DFT results

When the CaCo2O4 (100) surface (Pnma, no. 62) (treated as non-magnetic) is calculated with r2SCAN+U, the valence band maximum below the vacuum level is 2.31 eV.